Computed values

| compound | case | theory | remark | lg(uptake rate on H-terminated SiGe / uptake rate on SiOCH) at 250 °C | lg(uptake rate on H-terminated SiGe / uptake rate on SiOCH) at 350 °C |
|---|---|---|---|---|---|
| Si0.5Ge0.5(100)-(2×1), with one H on each dimer atom versus methylated amorphous SiO2 (a model of SiOCH), with 2.8 Si-CH3 and 1.4 OH per nm² | initial uptake of bis(ethylcyclopentadienyl)ruthenium with no inhibitor, precursor pressure of 10 Pa | transition-state theory on HSE06-D3(BJ)//r²SCAN+rVV10 (no better than guessing on published processes) | r2SCAN+rVV10 missed its lab check on sticking probabilities; first steps on ideal surfaces, not a film's selectivity; one patch of a glass that a learned potential made; the slab may have a lower form; this approach missed its lab check on selectivity; uptake on SiOCH may be too high | 1.5 | 0.7 |